{"compound": "a free-standing (110) film of 8 cation layers cut from polar orthorhombic (Pca21) HfO2", "system": "polar axis c, with 2 H2O taken up on each face per 36 Å² cell", "method": "LDA on r²SCAN+rVV10 geometries", "remark": "not checked against measurements", "energy relative to the bulk monoclinic (P21/c) phase and free H2O at 0 K [meV per cation]": 42.1, "energy of the crystal that it was cut from relative to the bulk monoclinic (P21/c) phase [meV per cation]": 48.6}
{"compound": "a free-standing (100) film of 8 cation layers cut from tetragonal (P42/nmc) Hf0.5Zr0.5O2", "system": "indexed on a 3.6 × 3.6 × 5.2 Å cell, Hf and Zr in alternate planes, with 1 H2O taken up on each face per 37 Å² cell", "method": "LDA on r²SCAN+rVV10 geometries", "remark": "not checked against measurements; it may have no barrier to the lower form; only metastable", "energy relative to the bulk monoclinic (P21/c) phase and free H2O at 0 K [meV per cation]": 298.6}
{"compound": "vacuum-separated ZrO₂ (100) slab containing 8 cation planes and constructed from the tetragonal structure (space group P42/nmc)", "system": "3 adsorbed H₂O per face per 37 Å² surface unit cell, indices based on a 3.6 × 3.6 × 5.2 Å unit cell", "method": "r²SCAN+rVV10", "remark": "not checked against measurements", "energy relative to the bulk monoclinic (P21/c) phase and free H2O at 0 K [meV per cation]": 27.4, "energy of the crystal that it was cut from relative to the bulk monoclinic (P21/c) phase [meV per cation]": 60.9}